First-principles data

At the rev-vdW-DF2 level, an adlayer of SiCl on Co(0001) (0.85 nm² cell) (remark: not checked against measurements; the program warned about an electronic state) shows a ΔEf per adsorbate at θ = 8.2 nm⁻² (ref. SiH4(g), HCl(g), H2(g)) of -2.08 eV.
According to rev-vdW-DF2, an adlayer of CHC on Si-terminated MnP-type RhSi(011) (axes b < a < c) (1.58 nm² cell) (remark: not checked against measurements; the surface itself rearranges; lies above a mixture of thinner and denser layers in rev-vdW-DF2) has a mean energy of formation per adsorbate from CH4(g) and H2(g) at 5.1 per nm² of 3.71 eV and a mean energy of formation per adsorbate from CH4(g) and H2(g) at 7.6 per nm² of 3.87 eV.
According to rev-vdW-DF2, Ni(ads) on NiSi(111), mixed Ni–Si termination (lateral cell area: 1.16 nm²) (remark: not checked against measurements; the surface itself rearranges; at best metastable in rev-vdW-DF2; may be far too high, as forms that rebuild the surface were set aside) has an average formation energy per adsorbate at a coverage of 18.1 nm⁻², relative to bulk Ni of -0.02 eV and an average formation energy per adsorbate at a coverage of 23.3 nm⁻², relative to bulk Ni of 0.04 eV.
At the optB88-vdW//rev-vdW-DF2 level, an adlayer of ScCp on Sc/Si-terminated ScSi(010) (axes c < a < b) (lateral cell area: 1.16 nm²) (remark: not checked against measurements; at best metastable in rev-vdW-DF2) shows an E_f per adsorbate at 5.2 nm⁻² (average, referenced to Sc(s), CH4(g) and H2(g)) of 4.11 eV.